Calculated properties

| compound | space group | system | method | remark | result |
|---|---|---|---|---|---|
| clean (2×2)-reconstructed AlN(0001) with aluminum adatoms | - | reaction N2H4(g) → NH2* + NH2* (dissociative adsorption; NH2 goes to the Al adatom and NH2 to the Al rest atom) at an adatom and the nearest rest atom (bare Al and bare Al), A = 1.00 nm² per surface cell | transition-state theory on RPBE//r²SCAN+rVV10 | r2SCAN+rVV10 missed its lab check on barriers; an electron probably moves on adsorption; the surface has already gained unpaired spins | log₁₀ of the first-order rate constant for reaction from the adsorbed state, in s⁻¹, at 1100 °C 12.1; log₁₀ of the first-order rate constant for reaction from the adsorbed state, in s⁻¹, at 1350 °C 12.4; log₁₀ of the first-order rate constant for reaction from the adsorbed state, in s⁻¹, at 1600 °C 12.5 |
| an O vacancy near the interface of GeO2 on Ge(111) | - | 3.0 Å into the amorphous GeO2 from interface 1, at a site bonded to 2 Ge | HSE06 | one site in one model; one charge is only metastable; not converged with the cell's size; this method missed its lab check | ε(+2/0) − E_VBM, Ge -0.89 eV; CTL (+2/0) depth below the Ge CBM 1.56 eV; (+2/0) charge transition level above the VBM of amorphous GeO2 2.49 eV; energy from the +2/0 transition level up to the amorphous GeO2 CBM 2.69 eV |
| InN | - | W_In, charge +3, defect conc. 1E20 cm-3, w/o free-carrier scattering | PBEsol (partly with r²SCAN force constants) + T-matrix and Boltzmann transport | the same calculation in r2SCAN missed its lab check on dopants that give free carriers; the defect's scattering is probably a little low; from a small supercell, whose images affect the defect strongly; the host's gap nearly or wholly closes in this functional | avg. phonon-defect scattering rate (ΔIFC only, f = 0.5 THz) 0.023 ns⁻¹; avg. phonon-defect scattering rate (ΔIFC only, f = 1 THz) 0.40 ns⁻¹; avg. phonon-defect scattering rate (ΔIFC only, f = 1.5 THz) 2.5 ns⁻¹; avg. phonon-defect scattering rate (ΔIFC only, f = 2 THz) 11 ns⁻¹; avg. phonon-defect scattering rate (ΔIFC only, f = 3 THz) 62 ns⁻¹; avg. phonon-defect scattering rate (ΔIFC only, f = 4 THz) 80 ns⁻¹ |
| short-circuited IrO2(100)/Hf0.5Zr0.5O2(001)/IrO2(100) capacitor with a polar Pca2_1 film and O-terminated electrodes | - | 8 cation planes thick, ordered alloy, rutile IrO2 strained to fit the film, abrupt single-domain model, polarization counted from cubic fluorite, with 1/2 O removed for each outermost cation at its top interface, polarized away from the top interface | r²SCAN+rVV10 | not checked against measurements | out-of-plane polarization Pz of the film's central structure, evaluated at zero field with cubic fluorite as the reference 45.6 μC cm⁻²; electric displacement field at the center of the film 43.1 μC cm⁻²; relative change in out-of-plane lattice spacing from bulk to film center at the same in-plane lattice 0.2 %; mean out-of-plane polar shift between the cation and anion sublattices in the bulk 0.29 Å |
| subsurface P interstitial at the Rh(211) stepped surface | - | 1.4 × 10¹⁴ P atoms/cm², most stable position in the 2.15–4.3 Å depth range | rev-vdW-DF2 | a host atom moved far off its site; metastable, as a structure with a displaced host atom lies lower | maximum displacement of the host atoms 1.49 Å; energy cost of distorting the host lattice 3.16 eV |
| rutile GeO2 | P42/mnm | Ni on Ge's site, net spin 1 μB at charge -1 and 2 μB at charge -2 | HSE06 | such barriers missed their lab check, and real ones can be far lower | classical electron capture barrier at charge -1 from the configuration coordinate diagram 0.05 eV; Marcus activation energy for electron capture by the defect in charge state -1 0.06 eV; Marcus barrier height for hole trapping at the defect with charge -2 0.30 eV |
| amorphous indium-gallium oxide (1:1 In:Ga) | - | O atom (bonded to 1 In and 2 Ga; 3.16 Å from the defect) at an O vacancy holding one H (charge -1; as H on metal; the missing O was bonded to 3 In and 1 Ga; nearest metals In at 1.6 Å, Ga at 1.7 Å, In at 2.4 Å, In at 2.4 Å and Ga at 3.6 Å) | LAK on r²SCAN geometries | such values missed their lab check; a learned potential made the glass; metals trap two of the electrons, and in HSE06 such forms are almost never as stable as charge +1 | C_Q (e²qQ/h) of ¹⁷O 5.53 MHz |
| monolayer GaSe-type InS on a polar α-In2Se3-type Ga2Se3 monolayer | - | 1×1 on 1×1 cells, the polar layer strained to fit, as the polar layer's dipole switches from away from GaSe-type InS to toward it | r²SCAN+rVV10 | not checked against measurements | change in total energy per unit area 0.65 meV/Å^2; change in the vacuum electrostatic potential offset V_top − V_bottom 2.368 V; change in the mean electrostatic potential at GaSe-type InS's atoms relative to the polar layer's 1.154 V |